Computed values

niobium ditelluride (NbTe2) (space group P63/mmc) | DFT (LDA) | DOS near EF (about ±0.4 eV): 0.668 states/eV per atom
LaSi2 (space group P6/mmm) | AM05 | DOS near EF (about ±0.4 eV): 0.625 states/eV per atom
HfCu3SeS3 (space group R3m) | r²SCAN+SOC | DOS near EF (about ±0.4 eV): 0.710 states/eV per atom | formation energy referenced to the P-43m phases of HfCu3S4 and HfCu3Se4: -3.494 meV/atom
Pd5Sn7 (space group I4mm), -4.5% strain along [100], no Poisson relaxation | hybrid DFT (HSE06) | DOS near EF (about ±0.4 eV): 0.273 states/eV per atom | strain-induced change in total energy: 22.32 meV/atom | uniaxial tensile stress (negative in compression): -8.070 GPa
Mg3Cu3S4Te2 (space group P3m1), under 4 GPa pressure | DFT (LDA) | DOS near EF (about ±0.4 eV): 0.531 states/eV per atom
VRuPt2 (space group P4/mmm) | AM05 | DOS near EF (about ±0.4 eV): 1.023 states/eV per atom | spin polarization near the Fermi level: 18.30 % | maximum atom-resolved spin moment: 0.382 Bohr magnetons
MnZnGe (space group I4/mmm) | vdW-DF-cx | DOS near EF (about ±0.4 eV): 0.453 states/eV per atom | spin polarization near the Fermi level: -25.80 % | maximum atom-resolved spin moment: 2.267 Bohr magnetons
ZrPtSe2Te2 (space group Cm) | rVV10 | DOS near EF (about ±0.4 eV): 0.282 states/eV per atom | highest Γ-point phonon frequency of the simulation cell: 222.8 cm⁻¹